{"compound": "H-covered Si(001)-2×1 with rebonded SB steps", "system": "reaction Si3H8(g) + H* → SiH3* + Si2H6(g) (exchange with a surface group; the molecule's Si atom gives one of its own H atoms to the leaving group, and takes the surface's) at a surface Si atom that is rebonded to a step, 4.73 nm² cell", "method": "RPBE//r2SCAN+rVV10", "remark": "not checked against measurements", "E_ads before reaction (negative = bound) [eV]": 0.34, "reaction energy ΔE, separated reactants → separated products [eV]": -0.08, "ΔE_rxn from the separated reactants to the adsorbed products, prior to desorption [eV]": 0.15, "product desorption energy [eV]": -0.22}
{"compound": "Si0.5Ge0.5(100), with OH on each dimer's Si and H on its Ge, on alternate sides of the row", "system": "reaction O-H* + HfCl4 → O-HfCl3* + HCl (first ligand exchange), in-plane supercell area 1.22 nm²", "method": "rev-vdW-DF2//r2SCAN+rVV10", "remark": "not checked against measurements; one random arrangement of the alloy", "E_ads before reaction (negative = bound) [eV]": -1.03, "reaction energy ΔE, separated reactants → separated products [eV]": -0.38, "ΔE_rxn from the separated reactants to the adsorbed products, prior to desorption [eV]": -0.77, "product desorption energy [eV]": 0.39}
{"compound": "amorphous SiO2 with 1.4 free OH per nm²", "system": "etch step (*O)SiF3 + HF(g) → *OH + SiF4(g) (HF breaking the last Si-O back bond, with a neighbouring group of the surface as the proton's relay; once the site has reacted with 2 HF), at the Si that starts bonded to F at 1.56, F at 1.57, F at 1.58 and O at 1.59 Å, whose 1.59 Å bond breaks, 1.45 nm² cell", "method": "r2SCAN+rVV10", "remark": "not checked against measurements; one patch of a glass that a learned potential made; one site of one small amorphous model; the surface is metastable, as it has a lower form", "adsorption energy E_ads before reaction (negative = exothermic) [eV]": -0.50, "overall reaction energy (isolated reactants to isolated products) [eV]": 0.00, "reaction energy from separated reactants to separated products at the most favorable site found [eV]": -0.11, "ΔE (separated reactants → adsorbed products) [eV]": -0.35, "desorption energy of the gas-phase product [eV]": 0.35}
{"compound": "α-phase Al2O3(0001) surface after hydroxylation, with an areal density of bridging OH of 15.3 nm⁻²", "system": "reaction O-H* + SiH3(NSi2H6) → O-SiH3* + disilazane (first ligand exchange), in-plane supercell area 1.37 nm²", "method": "HSE06-D3(BJ)//r2SCAN+rVV10", "remark": "not checked against measurements", "E_ads before reaction (negative = bound) [eV]": -0.77, "reaction energy ΔE, separated reactants → separated products [eV]": -0.46, "reaction energy at the most stable site found, from separated reactants to separated products [eV]": -0.66, "ΔE_rxn from the separated reactants to the adsorbed products, prior to desorption [eV]": -1.43, "product desorption energy [eV]": 0.98}